DFT results

According to r2SCAN with HSE06 band edges, a germanium atom occupying an arsenic lattice site in orthorhombic ZnAs (in the growth environment that most promotes this defect) has a formation energy (charge 0, Fermi level at VBM) of 1.11 eV and a formation energy (charge -1, Fermi level at VBM) of 1.11 eV.